First-principles data

Calculations on ZnInAl3As4Se in R3m (temperature: 300) with r²SCAN yield a lattice contribution to the thermal conductivity at 300 K, maximized over direction (Boltzmann equation, r2SCAN functional) of 18.39 W/(m K), a r2SCAN-BTE orientationally averaged lattice thermal conductivity at 300 K in the isotopically pure limit of 15.46 W/(m K), a four-phonon (4ph) share of scattering among the phonons responsible for heat transport at 300 K from the Peierls–Boltzmann equation in r2SCAN of 10.3 %, a cutoff MFP giving half of the total lattice thermal conductivity at 300 K by the BTE with the r2SCAN meta-GGA of 106.9 nm, a BTE-calculated LTC along the a axis at 300 K using r2SCAN of 18.39 W/(m K) and a b-axis lattice thermal conductivity at 300 K from the Boltzmann transport equation with r2SCAN of 18.39 W/(m K).

Calculations on Sc2HfSe4 in Cmmm with r²SCAN yield a mean atomic volume of 22.5 A^3/atom.

Calculations on Cu2BeSnS4 in I-42m with HSE06 yield a phonon thermal conductivity in the direction of highest conductivity at 300 K from HSE06 Boltzmann transport calculations of 7.20 W/(m K).

With r²SCAN, we obtain for Na3Li29Cu10Al22 in I-43m a minimum plasma energy over polarizations of 4.47 eV, a median-to-maximum ratio of the plasma frequencies along the three principal axes of 1, a solar absorption efficiency of a flat surface of 30 %, a luminous transmittance in daylight (10 nm film) of 60 %, a localised surface plasmon Q factor (−ε1/ε2) for 633 nm light of 1.41 and an optical reflectance for 633 nm light of 62 %.